Rh2IrGa4 [Cmmm] by r²SCAN → CIELAB lightness L* 77, a* -5, b* coordinate in CIELAB colour space 4, C*ab 6
ZrNiPdSn [F-43m] by r²SCAN → CIELAB lightness L* 73, a* -1, b* coordinate in CIELAB colour space 2, C*ab 3
Hf3Zn4Al2 [C2/m] by r²SCAN → CIELAB lightness L* 74, a* 2, b* coordinate in CIELAB colour space 5, C*ab 5
Hf4GeSi [I422] by r²SCAN → CIELAB lightness L* 74, a* 0.00, b* coordinate in CIELAB colour space 2, C*ab 2
Pd7InAs2Te2 [I4/mmm] by r²SCAN → CIELAB lightness L* 86, a* -2, b* coordinate in CIELAB colour space 6, C*ab 6
Cu2PS4 [I-42m] by r²SCAN → CIELAB lightness L* 44, a* 4, b* coordinate in CIELAB colour space -13, C*ab 13
Zr3Rh2Au [P4/mmm] by r²SCAN → CIELAB lightness L* 75, a* 11, b* coordinate in CIELAB colour space 18, C*ab 21
AgBiSn2Te4 [P2/m] by r²SCAN+rVV10 → CIELAB lightness L* 83, a* 4, b* coordinate in CIELAB colour space -3, C*ab 5
YPd2ZnGa2 [P-3m1] by r²SCAN → CIELAB lightness L* 84, a* -2, b* coordinate in CIELAB colour space 19, C*ab 20
La5MgAl4 [P4/mmm] by r²SCAN → CIELAB lightness L* 81, a* 1, b* coordinate in CIELAB colour space -7, C*ab 7
SmNiGa4 [Cmcm] by r²SCAN → CIELAB lightness L* 81, a* 1, b* coordinate in CIELAB colour space 0.00, C*ab 1
ordered GeSe0.2S0.8 [C2/m] by r²SCAN → CIELAB lightness L* 84, a* 1, b* coordinate in CIELAB colour space -7, C*ab 7